DFT results

Within rev-vdW-DF2//r²SCAN+rVV10, the removal of one surface atom as SiH4(g) on 4H-SiC(0001), with one H on each top Si atom, after adsorbing 8.1 H per nm² (0.98 nm² cell) (remark: not checked against measurements; a rebuilt layer, which a real surface needn't reach; an upper bound; on the hexagonally stacked one of this polytype's two terraces) is found to have a removal energy (at the easiest site found, with any ligands taken from the surface) of 2.35 eV. The removal of one surface atom as TiF4(g) on rutile TiO2 with 5.2 substitutions per nm² (2 F for one O) on its originally clean (110) facet (A = 1.15 nm² per surface cell) was studied in rev-vdW-DF2//r²SCAN+rVV10 (remark: not checked against measurements; an upper bound; sensitive to the slab's thickness), where its removal energy (at the easiest site found, with any ligands taken from the surface) equals 3.13 eV. The removal of one surface atom as SiF3(g) on Si(110) with a full top-site H termination (one H per top Si atom) after adsorbing 2.4 HF per nm² (A = 1.25 nm² per surface cell) was studied in rev-vdW-DF2//r²SCAN+rVV10 (remark: not checked against measurements; a rebuilt layer, which a real surface needn't reach; an upper bound), where its removal energy (at the easiest site found, with any ligands taken from the surface) equals 3.04 eV. The removal of one surface atom as GeH4(g) on initially clean Ge(100)-p(2×2) with buckled dimers after adsorption of 7.8 H atoms per nm² (A = 1.28 nm² per surface cell) was studied in HSE06//r²SCAN+rVV10 (remark: not checked against measurements; a rebuilt layer, which a real surface needn't reach; an upper bound), where its removal energy (at the easiest site found, with any ligands taken from the surface) equals 3.53 eV. Within r²SCAN+rVV10, the removal of one surface atom as RuO2Cl2(g) on Ru(0001)-(2×2)-O (0.25 ML, hcp sites) after adsorption of 11.9 Cl/nm² (A = 1.01 nm² per surface cell) (remark: not checked against measurements; a rebuilt layer, which a real surface needn't reach; an upper bound) is found to have a removal energy (at the easiest site found, with any ligands taken from the surface) of 3.94 eV. Within RPBE//r²SCAN+rVV10, the removal of one surface atom as TiH(g) on TiN(100) surface carrying 11.2 adsorbed hydrogen atoms per nm², with no adsorbates beforehand (A = 0.71 nm² per surface cell) (remark: not checked against measurements; a rebuilt layer, which a real surface needn't reach; an upper bound) is found to have a removal energy (at the easiest site found, with any ligands taken from the surface) of 6.64 eV. Within RPBE//r²SCAN+rVV10, the removal of one surface atom as W(g) on initially bare W(110), after adsorbing 7.1 H per nm² (0.85 nm² cell) (remark: not checked against measurements; an upper bound) is found to have a removal energy (at the easiest site found, with any ligands taken from the surface) of 9.05 eV. Within rev-vdW-DF2//r²SCAN+rVV10, the removal of one surface atom as RuCl4(g) on initially bare RuO2(110), after replacing 3.4 O per nm² by 2 Cl each (A = 1.18 nm² per surface cell) (remark: not checked against measurements; an upper bound; its electronic state is in doubt; r2SCAN+rVV10's magnetism here may be an artefact) is found to have a removal energy (at the easiest site found, with any ligands taken from the surface) of 6.26 eV. Within rev-vdW-DF2//r²SCAN+rVV10, the removal of one surface atom as Al(g) on aluminum (100) surface, bare before adsorption, with 25.1 × 10¹⁴ F atoms/cm² adsorbed (A = 1.27 nm² per surface cell) (remark: not checked against measurements; a rebuilt layer, which a real surface needn't reach; an upper bound) is found to have a removal energy (at the easiest site found, with any ligands taken from the surface) of 3.99 eV. The removal of one surface atom as CuF2(g) on copper (110) surface, bare before adsorption, with 22.3 × 10¹⁴ F atoms/cm² adsorbed (A = 0.72 nm² per surface cell) was studied in rev-vdW-DF2//r²SCAN+rVV10 (remark: not checked against measurements; a rebuilt layer, which a real surface needn't reach; an upper bound), where its removal energy (at the easiest site found, with any ligands taken from the surface) equals 2.05 eV. The removal of one surface atom as SiF4(g) on hydroxylated (0001) surface of α-quartz SiO2, initially with 9.7 geminal silanol groups nm⁻², after adsorbing 4.2 HF nm⁻² (A = 1.44 nm² per surface cell) was studied in RPBE//r²SCAN+rVV10 (remark: not checked against measurements; a rebuilt layer, which a real surface needn't reach; an upper bound), where its removal energy (at the easiest site found, with any ligands taken from the surface) equals 2.48 eV. The removal of one surface atom as NiCl2(g) on initially bare NiAl(110), after adsorbing 4.3 Cl per nm² (0.92 nm² cell) was studied in r²SCAN+rVV10 (remark: not checked against measurements; an upper bound), where its removal energy (at the easiest site found, with any ligands taken from the surface) equals 4.13 eV. The removal of one surface atom as SiF3(g) on Si0.5Ge0.5(100)-(2×1), with one H on each dimer atom, after adsorbing 3.3 HF per nm² (1.23 nm² cell) was studied in rev-vdW-DF2//r²SCAN+rVV10 (remark: not checked against measurements; a rebuilt layer, which a real surface needn't reach; an upper bound; one random arrangement of the alloy), where its removal energy (at the easiest site found, with any ligands taken from the surface) equals 2.97 eV. The removal of one surface atom as H2O(g) on surface-hydroxylated bixbyite In2O3(111) (3.4 × 10¹⁴ bridging OH/cm²) after HF uptake of 4.5 × 10¹⁴ cm⁻² (A = 1.78 nm² per surface cell) was studied in RPBE//r²SCAN+rVV10 (remark: not checked against measurements; a rebuilt layer, which a real surface needn't reach; an upper bound), where its removal energy (at the easiest site found, with any ligands taken from the surface) equals 0.58 eV. Within HSE06//r²SCAN+rVV10, the removal of one surface atom as AlCl3(g) on AlN(10-10), with one OH on each top Al and one H on each top N, after adsorbing 8.6 HCl per nm² (0.93 nm² cell) (remark: not checked against measurements; a rebuilt layer, which a real surface needn't reach; an upper bound; the starting surface has a lower form) is found to have a removal energy (at the easiest site found, with any ligands taken from the surface) of 1.74 eV. The removal of one surface atom as CH2(g) on initially unpassivated, dimerized diamond (100) in the symmetric (2×1) structure, after adsorbing 4.0 hydrogen atoms per nm² (A = 1.01 nm² per surface cell) was studied in r²SCAN+rVV10 (remark: not checked against measurements; an upper bound; its electronic state is in doubt; r2SCAN+rVV10's magnetism here may be an artefact), where its removal energy (at the easiest site found, with any ligands taken from the surface) equals 10.08 eV.